Calculated properties

[r²SCAN] a-InGaO (In:Ga = 1:2), Ga atom (bonded to 5 O; 2.34 Å from the defect) at interstitial H (charge -1; as a hydroxyl; nearest metals Ga at 2.3 Å, In at 2.5 Å, In at 2.5 Å, In at 2.8 Å and Ga at 3.1 Å) (remark: not checked against measurements; a learned potential made the glass; metals trap two of the electrons, and in HSE06 such forms are almost never as stable as charge +1; includes a lasting rearrangement of the glass; without the cell's charged background, about 0.2 eV higher per unit of positive charge; with the core hole its sign may differ): initial-state contribution to the Ga 1s binding energy shift from the average over Ga atoms in the defect-free film = 0.07 eV, initial-state Ga 1s core-level binding energy shift relative to the same atom in the defect-free structure = 0.35 eV